{"compound": "InAl8(100) surface", "space_group": "I4/mmm", "system": "17.6 Å film", "method": "HSE06", "calculated bandgap energy [eV]": 0.0}
{"compound": "TiGa2", "system": "(001) slab, about 12 Å thick", "method": "HSE06", "calculated bandgap energy [eV]": 0.0}
{"compound": "In2GaAl2As5", "space_group": "Imm2", "method": "HISS+SOC", "calculated bandgap energy [eV]": 1.6}
{"compound": "Hf2Zr2SnS10", "space_group": "C2/m", "system": "two-dimensional structure, 1 layer", "method": "HISS", "calculated bandgap energy [eV]": 2.2}
{"compound": "CoTiRhSe4(010) surface", "space_group": "Cm", "system": "8.7 Å film", "method": "r2SCAN", "calculated bandgap energy [eV]": 0.0}
{"compound": "Hf3CoGe2(001) surface", "space_group": "Pnma", "system": "10.3 Å film", "method": "HSE06", "calculated bandgap energy [eV]": 0.0}
{"compound": "CdSn5Se6(010) surface", "space_group": "C2/m", "system": "12.5 Å film", "method": "TM", "calculated bandgap energy [eV]": 0.8}
{"compound": "SrCuRhSb2(100) surface", "space_group": "P4/nmm", "system": "9.1 Å film", "method": "v2-sregTM", "calculated bandgap energy [eV]": 0.0}
{"compound": "BaSrSi", "space_group": "Pnma", "method": "HSE06", "calculated bandgap energy [eV]": 0.3}
{"compound": "CrTaF6", "space_group": "P4/mmm", "method": "PBEsol", "calculated bandgap energy [eV]": 0.0}
{"compound": "Ag4Al3", "space_group": "R3m", "system": "(11-20) surface, 7.3 Å film", "method": "SCAN+rVV10", "calculated bandgap energy [eV]": 0.0}
{"compound": "YScAuAg(110) surface", "space_group": "P4mm", "system": "7.3 Å film", "method": "r2SCAN+SOC", "calculated bandgap energy [eV]": 0.0}